DFT results

- amorphous oxide of In and Ga in the atomic ratio 1:1, O atom (bonded to 1 In and 2 Ga; 3.07 Å from the defect) (the higher in coupling of 2 such) at interstitial H (charge -1; as H on metal; nearest metals Ga at 1.5 Å, In at 2.3 Å, Ga at 3.2 Å, In at 3.3 Å and Ga at 3.3 Å): r²SCAN (remark: such values missed their lab check; a learned potential made the glass; usually not the lowest form at this charge) ¹⁷O quadrupole coupling C_Q (eQV_zz/h) 5.11 MHz, quadrupolar asymmetry parameter η_Q 0.44
- amorphous Ga2O3, O atom (bonded to 3 Ga at 1.80 to 1.89 Å), defect-free, quenched sample 8: HSE06 on r2SCAN geometries (remark: such values missed their lab check; a learned potential made the glass) ¹⁷O quadrupole coupling C_Q (eQV_zz/h) 4.64 MHz
- amorphous multicomponent oxide with In, Ga and Zn cations in a mole ratio of 1:3:2, O atom (bonded to 1 In, 2 Ga and 1 Zn; 3.80 Å from the defect) at interstitial H (charge +1; as a hydroxyl; nearest metals Ga at 2.4 Å, Ga at 2.5 Å, Ga at 2.5 Å, Zn at 2.6 Å and In at 3.1 Å): HSE06 on r2SCAN geometries (remark: such values missed their lab check; a learned potential made the glass) ¹⁷O quadrupole coupling C_Q (eQV_zz/h) -2.60 MHz
- amorphous multicomponent oxide with In, Ga and Zn cations in a mole ratio of 1:2:1, O atom (bonded to 2 In, 1 Ga and 1 Zn at 1.94 to 2.22 Å), quenched structure 8, no defects: HSE06 on r2SCAN geometries (remark: such values missed their lab check; a learned potential made the glass) ¹⁷O quadrupole coupling C_Q (eQV_zz/h) -2.16 MHz
- amorphous multicomponent oxide with In, Ga and Zn cations in a mole ratio of 3:2:1, O atom (bonded to 2 In and 2 Zn; to 3 In and 2 Zn without the defect; 2.28 Å from the defect) at an O vacancy (charge +2; the missing O was bonded to 1 In, 1 Ga and 1 Zn; nearest metals Ga at 2.1 Å, Zn at 2.1 Å, In at 2.2 Å, Ga at 3.1 Å and Ga at 3.3 Å): HSE06 on r2SCAN geometries (remark: such values missed their lab check; a learned potential made the glass) ¹⁷O quadrupole coupling C_Q (eQV_zz/h) 1.97 MHz
- amorphous In-Ga-Zn oxide (In:Ga:Zn = 1:4:1), O atom (bonded to 1 In, 1 Ga and 1 Zn; 3.40 Å from the defect) at interstitial H (charge -1; as H on metal; nearest metals In at 1.9 Å, Ga at 1.9 Å, Zn at 2.6 Å, Ga at 2.8 Å and Zn at 3.1 Å): HSE06 on r2SCAN geometries (remark: such values missed their lab check; a learned potential made the glass; usually not the lowest form at this charge; includes a lasting rearrangement of the glass) ¹⁷O quadrupole coupling C_Q (eQV_zz/h) 5.86 MHz
- amorphous oxide of Ga and Zn in the atomic ratio 5:1, O atom (bonded to 2 Ga and 1 Zn; 2.76 Å from the defect) at an O vacancy with one H 2.0 Å away (charge -1; as H on metal; the missing O was bonded to 3 Ga; the metals nearest to the vacant site are Ga at 1.2 Å, Ga at 1.5 Å, Ga at 2.9 Å, Ga at 3.3 Å and Ga at 3.5 Å): HSE06 on r2SCAN geometries (remark: such values missed their lab check; a learned potential made the glass; metals trap two of the electrons; includes a lasting rearrangement of the glass) ¹⁷O quadrupole coupling C_Q (eQV_zz/h) -5.83 MHz
- amorphous Ga-Zn oxide (Ga:Zn = 2:1), O atom (bonded to 3 Ga; 2.88 Å from the defect) at an O vacancy (charge 0; the missing O was bonded to 2 Ga and 1 Zn; nearest metals Ga at 1.4 Å, Ga at 1.6 Å, Zn at 2.4 Å, Ga at 3.1 Å and Ga at 3.3 Å): HSE06 on r2SCAN geometries (remark: such values missed their lab check; a learned potential made the glass) ¹⁷O quadrupole coupling C_Q (eQV_zz/h) 6.30 MHz
- amorphous multicomponent oxide with In, Ga and Zn cations in a mole ratio of 2:3:1, O atom (bonded to 1 Ga and 3 Zn; 3.09 Å from the defect) at an O vacancy (charge 0; the missing O was bonded to 1 In and 2 Ga; nearest metals In at 1.3 Å, Ga at 1.8 Å, Ga at 2.4 Å, In at 3.3 Å and Zn at 3.5 Å): LAK on r2SCAN geometries (remark: such values missed their lab check; a learned potential made the glass) ¹⁷O quadrupole coupling C_Q (eQV_zz/h) 3.11 MHz
- amorphous In-Ga oxide (In:Ga = 2:1), O atom (bonded to 2 In and 1 Ga; 3.10 Å from the defect) at an O vacancy holding one H (charge +1; as H on metal; the missing O was bonded to 1 In and 2 Ga; nearest metals Ga at 1.8 Å, Ga at 2.0 Å, In at 2.6 Å, In at 3.3 Å and In at 3.3 Å): HSE06 on r2SCAN geometries (remark: such values missed their lab check; a learned potential made the glass) ¹⁷O quadrupole coupling C_Q (eQV_zz/h) 5.49 MHz
- amorphous oxide of In and Zn in the atomic ratio 1:3, O atom (bonded to 5 Zn at 1.96 to 2.21 Å), quenched structure 5, no defects: r²SCAN (remark: such values missed their lab check; a learned potential made the glass) ¹⁷O quadrupole coupling C_Q (eQV_zz/h) 2.04 MHz, quadrupolar asymmetry parameter η_Q 0.42
- amorphous oxide of In and Zn in the atomic ratio 2:1, O atom (bonded to 3 In and 1 Zn; 3.84 Å from the defect) at interstitial H (charge -1; as a hydroxyl; nearest metals Zn at 2.5 Å, Zn at 2.6 Å, Zn at 2.6 Å, In at 2.7 Å and In at 2.8 Å): HSE06 on r2SCAN geometries (remark: such values missed their lab check; a learned potential made the glass; it may ionize in a larger cell; metals trap two of the electrons, and in HSE06 such forms are almost never as stable as charge +1) ¹⁷O quadrupole coupling C_Q (eQV_zz/h) -2.00 MHz
- amorphous oxide of In and Ga in the atomic ratio 1:2, O atom (bonded to 2 Ga; 3.37 Å from the defect) at interstitial H (charge -1; as H on metal; nearest metals Ga at 1.8 Å, In at 2.1 Å, In at 2.4 Å, In at 3.3 Å and Ga at 3.5 Å): LAK on r2SCAN geometries (remark: such values missed their lab check; a learned potential made the glass; usually not the lowest form at this charge; includes a lasting rearrangement of the glass; the sign means little, as η is near 1) ¹⁷O quadrupole coupling C_Q (eQV_zz/h) -4.57 MHz
- amorphous In-Ga oxide (In:Ga = 1:5), O atom (bonded to 1 In and 2 Ga; 3.54 Å from the defect) at interstitial H (charge -1; as a hydroxyl; nearest metals Ga at 2.5 Å, In at 2.7 Å, Ga at 2.7 Å, Ga at 2.9 Å and Ga at 2.9 Å): HSE06 on r2SCAN geometries (remark: such values missed their lab check; a learned potential made the glass; metals trap two of the electrons, and in HSE06 such forms are almost never as stable as charge +1) ¹⁷O quadrupole coupling C_Q (eQV_zz/h) 5.99 MHz
- amorphous oxide of Ga and Zn in the atomic ratio 1:2, O atom (bonded to 4 Zn; 2.98 Å from the defect) at an O vacancy with one H 2.4 Å away (charge -1; as H on metal; the missing O was bonded to 1 Ga and 3 Zn; the metals nearest to the vacant site are Zn at 1.6 Å, Ga at 1.8 Å, Zn at 2.0 Å, Zn at 2.5 Å and Zn at 3.5 Å): r²SCAN (remark: such values missed their lab check; a learned potential made the glass; metals trap two of the electrons, and in HSE06 such forms are almost never as stable as charge +1) ¹⁷O quadrupole coupling C_Q (eQV_zz/h) -1.53 MHz, quadrupolar asymmetry parameter η_Q 0.59
- amorphous multicomponent oxide with In, Ga and Zn cations in a mole ratio of 1:3:6, O atom (bonded to 1 Ga and 3 Zn; 3.91 Å from the defect) at interstitial H (charge +1; as a hydroxyl; nearest metals Ga at 2.4 Å, Ga at 2.5 Å, Zn at 2.8 Å, In at 3.4 Å and Zn at 3.5 Å): HSE06 on r2SCAN geometries (remark: such values missed their lab check; a learned potential made the glass) ¹⁷O quadrupole coupling C_Q (eQV_zz/h) 3.02 MHz
- amorphous oxide of Ga and Zn in the atomic ratio 1:1, O atom (bonded to 2 Ga and 1 Zn; 1.98 Å from the defect) at an O vacancy (charge +2; the missing O was bonded to 2 Ga and 1 Zn; nearest metals Ga at 1.8 Å, Zn at 2.5 Å, Ga at 2.6 Å, Ga at 2.7 Å and Ga at 3.4 Å): HSE06 on r2SCAN geometries (remark: such values missed their lab check; a learned potential made the glass; includes a lasting rearrangement of the glass) ¹⁷O quadrupole coupling C_Q (eQV_zz/h) 5.97 MHz
- amorphous oxide of Ga and Zn in the atomic ratio 1:5, O atom (bonded to 4 Zn at 1.95 to 2.01 Å), quenched structure 3, no defects: HSE06 on r2SCAN geometries (remark: such values missed their lab check; a learned potential made the glass) ¹⁷O quadrupole coupling C_Q (eQV_zz/h) -2.66 MHz
- amorphous In-Zn oxide (In:Zn = 1:5), O atom (bonded to 1 In and 3 Zn at 1.96 to 2.16 Å), defect-free, quenched sample 3: HSE06 on r2SCAN geometries (remark: such values missed their lab check; a learned potential made the glass) ¹⁷O quadrupole coupling C_Q (eQV_zz/h) -2.55 MHz
- amorphous multicomponent oxide with In, Ga and Zn cations in a mole ratio of 2:1:2, O atom (neighbours Zn at 1.95 Å (which has 4 O), Ga at 2.02 Å (4 O), In at 2.18 Å (5 O), Zn at 2.23 Å (4 O); 2.81 Å from the defect) at an O vacancy holding one H (charge +1; as H on metal; the missing O was bonded to 1 Ga and 3 Zn; nearest metals Zn at 2.0 Å, Zn at 2.2 Å, Ga at 2.3 Å, Zn at 2.7 Å and Zn at 3.3 Å): r²SCAN (remark: such values missed their lab check; a learned potential made the glass) ¹⁷O quadrupole coupling C_Q (eQV_zz/h) 3.86 MHz, quadrupolar asymmetry parameter η_Q 0.67
- amorphous multicomponent oxide with In, Ga and Zn cations in a mole ratio of 3:1:1, O atom (bonded to 3 In; 2.14 Å from the defect) at interstitial H (charge -1; as a hydroxyl; nearest metals Ga at 2.5 Å, In at 2.6 Å, In at 2.6 Å, Ga at 2.6 Å and In at 3.1 Å): LAK on r2SCAN geometries (remark: such values missed their lab check; a learned potential made the glass; metals trap two of the electrons, and in HSE06 such forms are almost never as stable as charge +1) ¹⁷O quadrupole coupling C_Q (eQV_zz/h) 3.75 MHz
- amorphous In-Ga-Zn oxide (In:Ga:Zn = 10:1:1), O atom (bonded to 4 In; 2.88 Å from the defect) at an O vacancy holding two H (charge +2; as one H on metal and a hydroxyl; the missing O was bonded to 2 In and 1 Ga; nearest metals Ga at 1.8 Å, In at 2.0 Å, In at 2.3 Å, In at 3.2 Å and In at 3.5 Å): r²SCAN (remark: such values missed their lab check; a learned potential made the glass; the sign means little, as η is near 1) ¹⁷O quadrupole coupling C_Q (eQV_zz/h) 2.26 MHz, quadrupolar asymmetry parameter η_Q 0.90
- amorphous multicomponent oxide with In, Ga and Zn cations in a mole ratio of 5:1:6, O atom (bonded to 2 In and 1 Zn; 2.66 Å from the defect) at an O vacancy (charge +2; the missing O was bonded to 2 In and 2 Zn; nearest metals Zn at 2.1 Å, In at 2.2 Å, In at 2.6 Å, Zn at 2.8 Å and Zn at 3.1 Å): HSE06 on r2SCAN geometries (remark: such values missed their lab check; a learned potential made the glass) ¹⁷O quadrupole coupling C_Q (eQV_zz/h) 4.98 MHz
- amorphous oxide of In and Zn in the atomic ratio 1:2, O atom (bonded to 2 In and 2 Zn; 2.53 Å from the defect) at an O vacancy with one H 2.4 Å away (charge -1; as H on metal; the missing O was bonded to 2 In and 2 Zn; the metals nearest to the vacant site are In at 1.8 Å, Zn at 2.2 Å, In at 2.4 Å, Zn at 2.4 Å and Zn at 3.5 Å): r²SCAN (remark: such values missed their lab check; a learned potential made the glass; it may ionize in a larger cell; metals trap two of the electrons, and in HSE06 such forms are almost never as stable as charge +1) ¹⁷O quadrupole coupling C_Q (eQV_zz/h) 2.74 MHz, quadrupolar asymmetry parameter η_Q 0.17